We ran a learned potential, on a structure that it relaxed and DFT didn't on Hf3SiC2 (P63/mmc) (partner: Cu(001)) and found that its MLIP work of adhesion Wad with Cu(001) (MLIP-relaxed structure, no DFT relaxation) is 3.77 J/m^2 and its wetting ratio with the copper (001) surface predicted by a machine-learning force field on a geometry optimised by that force field and not by DFT is 0.992.